DFT results

When the reaction HfCl4 → HfCl3* + Cl* at a full inhibitor layer of imidazole (bound by imidazole + OH* → C3H3N2* + H2O; 3.3 per nm²) on OH-terminated amorphous HfO₂ (6.7 OH nm⁻²) (1.19 nm² cell) is calculated with optB88-vdW//r2SCAN+rVV10 (remark: not checked against measurements; one patch of a glass that a learned potential made), the reaction energy (from the separated reactants to the adsorbed products) is -1.76 eV.